Computed values

r²SCAN run on strontium palladium tin silicide Sr2Pd4SnSi3 (P-4m2), 119Sn nuclear gamma resonance (NGR) spectrum finished: Sn isomer shift δ (vs. CaSnO3 or SnO2) = 1.83 mm/s, electric quadrupole splitting at the tin nucleus = 1.53 mm/s, EFG V_zz (Sn) = -18.4 ×10²¹ V/m², η_Q(Sn) = 0.00
r²SCAN run on Pd-Ag-Sn compound Pd6Ag2Sn (C2/m) finished: Pd 4d electron count per atom (filled states) = 9.4, palladium 4d band centre (filled states only, Fermi level at zero) = -2.44 eV, Ag 4d electron count per atom (filled states) = 9.8, silver 4d band centre (filled states only, Fermi level at zero) = -4.32 eV, Sn 5s electron count per atom (filled states) = 1.3, tin 5s band centre (filled states only, Fermi level at zero) = -8.12 eV
r²SCAN run on CaAg2In2 (C2/m) finished: C11 = 75.9 GPa, C12 = 39.1 GPa, C13 = 48.4 GPa, C22 = 89.2 GPa, C23 = 37.3 GPa, C33 = 94.4 GPa
r2SCAN+rVV10 run on rubidium scandium protactinium sulfide Rb3Sc2PaS6 (C2/m) finished: resistivity–mean free path product along the worst axis = 276 ×10⁻¹⁶ Ω m²
r2SCAN+rVV10 run on C7H8Br2 (P-1) finished: electron mass 22° off the [1−1−1] direction = 1.2 m_0, electron mass 5° off the [1−11] direction = 16 m_0, electron mass 23° off the [110] direction = 20 m_0
r²SCAN run on CsRbAl2F8 (R-3) finished: Cs 5p electron count per atom (filled states) = 5.9, barycentre of the filled part of the Cs 5p band referenced to the valence band edge E_v = -3.78 eV, Rb 4p electron count per atom (filled states) = 6.0, barycentre of the filled part of the Rb 4p band referenced to the valence band edge E_v = -5.88 eV, Al 3p electron count per atom (filled states) = 0.5, barycentre of the filled part of the Al 3p band referenced to the valence band edge E_v = -1.75 eV
r²SCAN run on Zn-Al compound ZnAl (P4/nmm) finished: C11 = 150 GPa, C12 = 76.5 GPa, C13 = 47.6 GPa, C33 = 175 GPa, C44 = 39.3 GPa, C66 = 38.3 GPa
r²SCAN run on Y-Rh-Au compound Y5RhAu2 (Pbam) finished: C11 = 76.3 GPa, C12 = 55.8 GPa, C13 = 68.0 GPa, C22 = 108 GPa, C23 = 63.3 GPa, C33 = 110 GPa